DFT results

With r2SCAN meta-GGA, we obtain for Li_i at the As-terminated core of the 90° Shockley partial in cubic GaAs [F-43m, cubic] (Burgers vector 1/6⟨112⟩, line along ⟨110⟩, glide plane (111), core structure: glide set, with the double-period reconstruction, one defect per 16.0 Å of line) a nearest-neighbor distance of Li at the dislocation core, charge state -3 of 2.40 Å, a Löwdin charge on Li at the dislocation core in charge state -3 of 0.73 e, a lowest-energy site to core center distance (q = -3) of 1.9 Å and a Voronoi excess volume, before segregation, of its most favourable core site at charge -3 of 4.4 %.